Computed values

1. amorphous phase of InGaZnO₄ (270 K/ps quench), In atom (neighbours O at 2.04, 2.05, 2.06 and 2.11 Å; nearest metal Zn at 3.11 Å; 4.25 Å from the defect) at an O vacancy (charge +1; the missing O was bonded to 2 In and 1 Ga; nearest metals Ga at 1.3 Å, In at 2.3 Å, In at 3.0 Å, Zn at 3.1 Å and Zn at 3.6 Å): LAK on r2SCAN geometries (remark: not checked against measurements; a learned potential made the glass; it may ionize in a larger cell; the isotropic part lacks core polarization; this form is never the stable one in HSE06) ¹¹⁵In Fermi contact hyperfine coupling 141 MHz, ¹¹⁵In hyperfine interaction along the principal axis of weakest coupling 138 MHz, ¹¹⁵In HFCC (intermediate-magnitude principal component) 139 MHz, ¹¹⁵In HFCC (largest-magnitude principal component) 146 MHz